Computed values

amorphous InGaZnO4, Ga atom (bonded to 4 O; 2.85 Å from the defect) at an O vacancy holding one H (charge +1; as H on metal; the missing O was bonded to 1 In and 2 Zn; nearest metals Zn at 2.0 Å, In at 2.1 Å, Zn at 2.3 Å, Ga at 2.8 Å and Ga at 3.0 Å) by DFT (r2SCAN) (remark: not checked against measurements; a learned potential made the glass; without the cell's charged background, about 0.2 eV higher per unit of positive charge; with the core hole its sign may differ) → Ga 1s binding energy shift in the initial-state approximation, relative to the Ga mean in the pristine film 0.12 eV, Ga 1s binding energy shift without final-state effects, relative to the same atom in the absence of the defect 0.11 eV